First-principles data

| Formula | Symmetry | Case | Method | Remark | Result |
|---|---|---|---|---|---|
| tetragonal intermetallic Sc₂Sn₃Bi | #141 | neutral native scandium interstitial (Scᵢ), 24-atom cell | r2SCAN | - | maximum change in position of a host atom 1.023 Å |
| (001) tetragonal calcium silver fluoride CaAgF₄ surface | #88 | 10.1 Å film | r2SCAN | - | mean nearest-neighbour (NN) spacing 2.118 Å; film thickness t from the outermost nuclear positions 8.556 Å; shortest nearest-neighbor distance 2.039 Å |
| CrMn2C | Cmcm | - | PBEsol | - | average DOS within approximately ±0.4 eV of the Fermi level 0.974 states/eV per atom |
| MgScHf | P4/nmm | (100) surface, 7.9 Å film | BEEF-vdW | - | average DOS within approximately ±0.2 eV of the Fermi level 1.313 states/eV per atom |
| monoclinic hafnium zirconium selenide Hf₃Zr₂Se₁₀ | #12 | - | HSE06+D3 | - | calculated electronic band gap 1.06 eV |
| epsilon-FeSi-type NiSi | - | arsenic-for-nickel substitution (As_{Ni}), 1 in 16 | GAM | doubtful: this method may have relaxed the cell to another structure than the given one | average DOS within approximately ±0.4 eV of the Fermi level 0.363 states/eV per atom |
| YAgS2 | P-421m | - | r2SCAN | - | formation enthalpy -1.58 eV/atom |
| monoclinic zirconium titanium tin sulfide ZrTi₂SnS₈ | #10 | - | rVV10 | - | average DOS within approximately ±0.4 eV of the Fermi level 0.164 states/eV per atom |